crystal, system, theory, remark, "Mo 3d5/2 core-level binding energy (CLBE, Fermi-level reference, aligned to one measured peak) [eV]", Mo 3d5/2 CLS relative to the substrate component [eV]
bare Mo(110), "surface Mo atom (bonded to 10 Mo, and to O of the adsorbate; 0.1 Å above the adsorbate-free surface's top heavy atom; one of 2 alike) beside intact adsorbed tBuOH, coverage 0.89 per nm²", RPBE ΔSCF on r2SCAN+rVV10 geometries, "its lab check passed, but had no case like this", 227.77, -0.12